First-principles data

compound & symmetry & case & method & result \\
\hline
NaCoNi2O6 & C2/m & - & LDA+U & average electron effective mass 3.16 m0 \\
Sr2Ag3AlSn4 & P-4m2 & neutral Ag vacancy (5-fold site), 30-atom cell & r2SCAN & mean radial displacement of the defect's first coordination shell (positive outward) -0.133 Å; largest displacement of a host atom 0.241 Å \\